DFT results

At the r2SCAN level, GaAs [F-43m] (in shear on (110) along [001], other stresses relaxed) shows a length of the most stretched Ga–As bond at 17.5% shear strain of 2.591 Å, a length of the most stretched Ga–As bond at 21% shear strain of 2.630 Å, a length of the most stretched Ga–As bond at 24.5% shear strain of 2.672 Å, a length of the most stretched Ga–As bond at 28% shear strain of 2.723 Å, a length of the most stretched Ga–As bond at 31.5% shear strain of 2.798 Å and a length of the most stretched Ga–As bond at 33.2% shear strain of 2.841 Å.